Computed values

ordered TiSi₀.₅Ge₁.₅ (space group Amm2) | r²SCAN | volume: 15.6 Å³/atom
Ca₂NiRh (space group Immm) | r²SCAN | volume: 19.5 Å³/atom